Simulation summary

Sc2Hf4Ta2C7 (scandium hafnium tantalum carbide) [P-3m1, No. 164], isolated O impurity by r²SCAN => heat of solution of O on C's site -6.03 eV, heat of solution of O on C's site at saturation 0.72 eV, change of volume by one atom of O on C's site -1.1 Å³